Computed values

interstitial carbon close to the interface of nitridated SiO2 on the polar faces of 4H-SiC, 0.6 Å into the amorphous SiO2 from interface 2, the C face, (000-1), of 4H-SiC against nitrided SiO2, bonded to 1 N + 1 O + 1 Si at charge +2, bonded to 1 N + 1 O + 2 Si at charge -2
functional: HISS
remark: one site in one model; includes a wider rearrangement of the stack; its depth differs with its charge; the same calculation in HSE06 missed its lab check
effective correlation energy U (charge +1): -0.50 eV
effective correlation energy U (charge 0): 3.49 eV